Calculated properties

rhombohedral ScKSe$_{2}$ in #160 by HSE06 hybrid DFT → formation energy from the elements -1.71 eV atom⁻¹
ZrTi2Ag in P4/mmm by r2SCAN meta-GGA → calculated band gap E$_{g}$ 0.00 eV